Computed values

| Formula | System | Functional | Remark | ¹⁷O quadrupole coupling constant (C_Q) [MHz] |
|---|---|---|---|---|
| amorphous InGaZnO4 of low density (5.53 g/cm³) | O atom (bonded to 1 In, 1 Ga and 2 Zn; 3.21 Å from the defect) at interstitial H (charge +1; as a hydroxyl; nearest metals Ga at 2.3 Å, Zn at 2.6 Å, Zn at 2.7 Å, Ga at 2.9 Å and In at 3.1 Å) | HSE06 on r²SCAN geometries | such values missed their lab check; a learned potential made the glass | -4.00 |